Computed values

c-boron monoarsenide, under biaxial strain of -1% in the (110) plane / PET-OMat-S (machine-learned potential) / energy relative to the unstrained cell 2.822 meV/atom / mean in-plane stress, positive in tension -3.334 GPa
Sn₃Pt₂S₈Se₂ [P3m1], ε_[112̄0] = -0.5%, uniaxial / r2SCAN+D3(BJ) / volume 21.8 Å³/atom
BeLiVO₄ [I4̄] / SevenNet-l3i5 (machine-learned potential) / shear modulus (Hill average) 34.27 GPa / Young's modulus (Hill average) 84.21 GPa / elastic constant C11 88.93 GPa / elastic constant C12 23.82 GPa / elastic constant C13 38.11 GPa / elastic constant C33 88.96 GPa
GaAl2As2Sb [Imm2], +3.6% biaxial strain in the (010) plane, other dimensions held / ωB97X / calculated band gap 5.25 eV
Zr₅MoN₆ [P3̄m1] / rMS-RPBEl / density of states within about 0.4 eV of the Fermi level 0.437 states/eV per atom
L10 NiFe, under biaxial strain of +0.5% in the (110) plane / HSE03 / density of states within about 0.2 eV of the Fermi level 0.351 states/eV per atom / spin polarisation near the Fermi level -38.01 % / largest spin moment on one atom 3.424 μB / energy relative to the unstrained cell 10.93 meV/atom / mean in-plane stress, positive in tension 2.803 GPa [observed: unstrained Fe0.5Ni0.5 (alloy, Fm-3m): ordered moment = 2.54 μB (single crystal, for Fe, 300 K, disordered, neutron scattering)]
Fe₂As₂O₇ [C2/m], same cell size and shape as Fe₂P₂O₇ / PBEsol+U / magnetic moment 0.73 μB/atom
Au2AgSn [P4/mmm] / r²SCAN / formation energy -0.04 eV/atom